Computed values

SbAs [Imm2]
functional: HSE06+D3(BJ)
remark: doubtful
density of states within about 0.4 eV of the Fermi energy: 0.078 states/eV per atom